Simulation summary

At the HISS level, a Ga vacancy with added H near the interface of amorphous SiO2 on β-Ga2O3(-201) (2.5 Å into the β-Ga2O3 from interface 1) (remark: one site in one model; a metastable level in HSE06; the same calculation in HSE06 missed its lab check) shows a charge transition level (CTL) -1/-2 with the β-Ga2O3 VBM set to zero of 2.58 eV.
According to TASK, C on O's site near the interface of amorphous Al2O3 on β-Ga2O3(-201) (site 0.8 Å deep in the β-Ga2O3 layer from interface 1) (remark: one site in one model; a metastable level in HSE06; includes a wider rearrangement of the stack; the same calculation in HSE06 missed its lab check) has a charge transition level (CTL) +5/+4 with the β-Ga2O3 VBM set to zero of 0.97 eV, a charge transition level (CTL) +4/+3 with the β-Ga2O3 VBM set to zero of 3.33 eV, a charge transition level (CTL) +3/+2 with the β-Ga2O3 VBM set to zero of 2.43 eV and a charge transition level (CTL) +2/+1 with the β-Ga2O3 VBM set to zero of 1.52 eV.